DFT results

At the PBEsol level, the band of the N-H stretch of NH bonded to Al and Hf (one mode per cell) at the reacting site after the step N-H* + Hf(NMe2)4 → N-Hf(NMe2)3* + HNMe2 on NH2/H-terminated AlN(10-10) (one NH2 on each surface Al, one H on each surface N) (0.9 nm² surface cell) (remark: not checked against measurements; the product may have lower forms) shows an IR intensity per cell with the field normal to the surface of 0.4 km/mol.

At the rev-vdW-DF2 level, the band of the bend of CH bonded to two C and Hf (mixed with the C-C stretch of CH bonded to two C and Hf; the 2nd highest in wavenumber of 5 such; 2 modes per cell) at the reacting site before the step O-H* + O-Hf(C5H5)(NMe2)2* → (O)2Hf(C5H5)(NMe2)* + HNMe2 (earlier: HfCp(NMe2)3 binds at O-H and loses NMe2 as HNMe2) on amorphous SiO2 with 4.1 OH per nm² (1.5 nm² cell) (remark: not checked against measurements; one small patch, and a learned potential made the glass) shows an IR intensity per cell with the field normal to the surface of 1.5 km/mol.

At the PBEsol level, the band of the wag of BH2 bonded to two Ge (one mode per cell) at the reacting site after the step BH3(g) → BH2* + H* (at the two atoms of one dimer (bare Ge and bare Ge)) on (2×1) reconstruction of clean Si(001) (2.4 nm² surface cell) (remark: not checked against measurements; the product may have lower forms) shows an IR intensity per cell with the field normal to the surface of 1.0 km/mol.

At the r2SCAN+rVV10 level, the band of the bend of OH bonded to Si (the lower in wavenumber of 2 such; 11 modes per cell) on OH-functionalized 4H-SiC(0001) with one group per top-layer Si atom (1.0 nm² surface cell) (remark: not checked against measurements; an idealized termination) shows an IR intensity per cell with the field normal to the surface of 0.0 km/mol.

At the PBEsol level, the band of the Si-H stretch of SiH bonded to two Ge and Si (one mode per cell) at the reacting site after the step Si2H6(g) → Si2H5* + H* (at the two atoms of one dimer (bare Si and bare Si)) on clean Si0.25Ge0.75(001)-2×1 (2.5 nm² cell) (remark: not checked against measurements; the product may have lower forms; rough, from few k-points) shows an I_IR per cell (in-plane, x + y) of 6.4 km/mol.

At the r2SCAN+rVV10 level, the band of the free N-H stretch of weakly hydrogen-bonded NH2 bonded to Si (one mode per cell) at the reacting site after the step N-HfCl3* + NH3 → N-HfCl2(NH2)* + HCl (earlier: HfCl4 binds at N-H and loses Cl as HCl) on β-Si3N4(0001) surface terminated with 6.0 NH2 and 6.0 NH per nm² (1.5 nm² surface cell) (remark: not checked against measurements; the product may have lower forms) shows an IR intensity per cell with the field normal to the surface of 0.8 km/mol.

At the PBEsol level, the band of the bend of SiH bonded to three Ge (2 modes per cell) at the reacting site before the step Si-H* + SiMe3(NMe2) → Si-SiMe3* + HNMe2 on Si0.5Ge0.5(100)-(2×1), with one H on each dimer atom (1.2 nm² cell) (remark: not checked against measurements; one random arrangement of the alloy; rough, from few k-points) shows an I_IR per cell (in-plane, x + y) of 690 km/mol.

At the PBEsol level, the band of the bend of OH bonded to two Hf (the highest in wavenumber of 5 such; one mode per cell) at the reacting site after the step O-HfCl3* + H2O → O-HfCl2(OH)* + HCl (earlier: HfCl4 binds at O-H and loses Cl as HCl) on hydroxylated monoclinic HfO2(-111), with 2.3 terminal OH and 2.3 bridging OH per nm² (1.3 nm² cell) (remark: not checked against measurements; the product may have lower forms) shows an IR intensity per cell with the field normal to the surface of 52 km/mol.

According to r2SCAN+rVV10, the band of the Ge-H stretch of GeH bonded to three Ge (one mode per cell) at the reacting site before the step AsH3(g) + H* → AsH2* + H2(g) (at a surface Ge atom) on Ge(111) with a chemisorbed hydrogen overlayer (1.2 nm² surface cell) (remark: not checked against measurements; this method's intensities are noisy on Si and Ge, and weak ones by twofold or more) has an IR intensity per cell with the field normal to the surface of 27 km/mol.

At the r2SCAN+rVV10 level, the band of the bend of OH bonded to Al (5 modes per cell) on α-Al2O3(1-102) (hydroxylated, terminal OH: 4.1 nm⁻², bridging OH: 4.1 nm⁻²) (1.2 nm² surface cell) (remark: not checked against measurements) shows an IR intensity per cell with the field normal to the surface of 88 km/mol.

According to PBEsol, the band of the symmetric Mo-O stretch of O bonded to Mo and Zn (mixed with the skeletal bend at Zn bonded to four O; one mode per cell) at the reacting site after the step O-H* + MoO2Cl2 → O-MoO2Cl* + HCl on hydroxylated (0001)-oriented wurtzite ZnO surface with 5.6 × 10¹⁴ bridging OH/cm² (1.1 nm² surface cell) (remark: not checked against measurements; the slab has an unscreened polarization field; the product may have lower forms) has an IR intensity per cell with the field normal to the surface of 40 km/mol.

According to rev-vdW-DF2, the band of the antisymmetric Ru-O stretch of O bonded to three Ru (4 modes per cell) at the reacting site after the step O2 → O* + O* (O2 dissociates at its O-O bond) on uncovered (0001) face of ruthenium (1.0 nm² surface cell) (remark: not checked against measurements; the product may have lower forms) has an IR intensity per cell with the field normal to the surface of 0.2 km/mol.